Simulation summary

Compound  Symmetry  Functional  Result
Na3AgSn2O6  C2/m  DFT-r2SCAN  electrons per atom (filled shells, O 2p) 5.1; band centre from the valence band top (filled shells, O 2p) -3.03 eV
Ca2TiWO6  P21/c  r2SCAN+U  elastic constant (C44) 92.9 GPa; elastic constant (C55) 68.8 GPa; elastic constant (C66) 111 GPa; elastic constant (C15) 0.6 GPa; elastic constant (C25) -0.2 GPa; elastic constant (C35) 10.3 GPa
Rh₂CuSi  #123  DFT-r2SCAN  resistivity times mean free path along worst axis 16.1 ×10⁻¹⁶ Ω m²
CuFe₂V₃O₁₂  #2  r2SCAN+U  bulk modulus 78 GPa
Mo₃CrB₄  #38  DFT-r2SCAN  formation energy -0.47 eV per atom
NbCr₂Pt₈  #71  DFT-r2SCAN  quadrupole coupling size (Cr) 3.27 MHz; highest NQR line (Cr) 1.85 MHz
ZnAuO2  R-3m  DFT-r2SCAN  states at the Fermi level 0.65 per eV per atom
Li₂AcNpF₈  #82  DFT-r2SCAN  energy above hull 66 meV/atom; cohesive energy 5.43 eV/atom; density 6.20 g/cm³; formation energy with spin-orbit coupling -3.899 eV/atom
Nb₂CrMn  #225  DFT-r2SCAN  log moment slope with log volume 5.61; hydrostatic bulk modulus 202 GPa
Cu₅Ga₆  #71  DFT-r2SCAN  reflectance (450 nm) 80 %; reflectance (550 nm) 81 %; reflectance (633 nm) 79 %; reflectance (650 nm) 79 %
Yb3P2S8  P-3m1  r2SCAN+rVV10  field gradient Vzz (P) 1.23 ×10²¹ V/m²; field gradient's asymmetry (P) 0.00
LaYIn  #194  DFT-r2SCAN  volume 30.7 Å³ per atom
Ti₄AlSb  #12  DFT-r2SCAN  states at Fermi level with spin-orbit coupling 0.68 per eV per atom
Fe₂B₃  #194  DFT-r2SCAN  formation energy -0.04 eV per atom
K(H₂S)(SH)  #36  r2SCAN+rVV10  electrons per atom (filled shells, K 3p) 6.0; band centre from the valence band top (filled shells, K 3p) -12.86 eV; electrons per atom (filled shells, H 1s) 0.7; band centre from the valence band top (filled shells, H 1s) -5.87 eV; electrons per atom (filled shells, S 3p) 4.8; band centre from the valence band top (filled shells, S 3p) -2.06 eV
RbPuO₃  #221  r2SCAN+U  sizes of spin moments (with spin-orbit coupling, Pu) 2.61 μB